First-principles data

The (100) surface plane of NbVO4 (#119) (5.8 Å thick) was studied in MACE-MPA-0 (machine-learned potential), where its surface energy σ equals 0.8 J/m2.
The (11-20) surface plane of ordered Hf0.5Zr0.5 (#187) (16.1 Å thick) was studied in SevenNet-0 (machine-learned potential), where its surface energy σ equals 1.7 J/m2.
Within optB88-vdW, the (010) surface of Cd2SnO4 (Pbam) (15.2 Å film) is found to have a surface energy σ of 1.2 J/m2.
The (11-20) surface plane of Al2CTe (#160) (9.1 Å thick) was studied in PBE (remark: doubtful: it includes the strain energy of another functional's geometry), where its surface energy σ equals 0.4 J/m2.
The (010) surface plane of V2SbTeS (#11) (9.9 Å thick) was studied in PBEsol, where its surface energy σ equals 1.0 J/m2.
Within PW91, the (110) surface plane of zincblende gallium monophosphide (#216) (5.8 Å thick) is found to have a surface energy σ of 0.8 J/m2. Measurements on it find a surface energy of 1.9 J/m² (zinc-blende, (110) face).
Within BLYP, the (11-20) surface plane of InScYN3 (#156) (10.1 Å thick) (remark: doubtful: it includes the strain energy of another functional's geometry) is found to have a surface energy σ of 1.6 J/m2.
Within PBEsol, the (10-11) surface plane of CoFe4 (#166) (6.2 Å thick) (remark: doubtful) is found to have a surface energy σ of 3.7 J/m2.
Within PET-OMat-S (machine-learned potential), the (11-20) surface plane of ordered In0.5Ga0.5P0.5As0.5 (#156) (6.1 Å thick) is found to have a surface energy σ of 0.5 J/m2.
The (100) surface plane of TlNiFeS2 (#119) (3.7 Å thick) was studied in PBE (remark: not the ground state; doubtful: it includes the strain energy of another functional's geometry), where its surface energy σ equals 0.4 J/m2.
Within PBE, the (100) surface plane of ordered Sc0.8Al0.2N (#12) (9.1 Å thick) is found to have a surface energy σ of 3.3 J/m2.
The (001) surface plane of rocksalt zirconium(IV) carbide (9.3 Å thick) was studied in LDA (remark: doubtful: it includes the strain energy of another functional's geometry), where its surface energy σ equals 2.0 J/m2. Experiment gives ZrC (Fm-3m) a mean surface energy of 0.9 J/m².
The (110) surface plane of MgAgAs-type SnAuLu (11.6 Å thick) was studied in PET-MAD-S 1.6 (machine-learned potential), where its surface energy σ equals 1.4 J/m2.
Within SevenNet-l3i5 (machine-learned potential), the (100) surface plane of Ga2AlN3 (#44) (9.5 Å thick) is found to have a surface energy σ of 1.9 J/m2.
The (11-20) surface of VN (P63mc) (4.5 Å film) was studied in PBE (remark: doubtful: it includes the strain energy of another functional's geometry), where its surface energy σ equals 1.3 J/m2.
Within LDA, the (010) surface plane of α-titanium(II) oxide (#12) (4.1 Å thick) is found to have a surface energy σ of 1.5 J/m2.